compound	symmetry	case	functional	remark	result
Pb2ZrSnO6	R3m	-2.25% uniaxial strain along [0001]	CHGNet 0.3.0+D3(BJ) (machine-learned potential)	-	energy relative to the unstrained structure 2.372 meV/atom; tension-positive uniaxial stress -2.407 GPa
Ca2ZnN2	I4/mmm	-2.4% uniaxial strain along [110]	DFT-PBE	doubtful	low-frequency dielectric constant 15.9